the fcc Cu(111) / 12 Si atoms per nm² / fcc Cu(111) junction, listed from the bottom up, close-packed rows parallel, the two leads twinned by r2SCAN (remark: an idealized interface; a lower structure may exist) → net Bader charge per area of the Si 1.0 e/nm²